Within GGA-PBEsol, In3Ga4Sb6As (space group Cm) is found to have a ΔE_f of -0.1 eV atom⁻¹.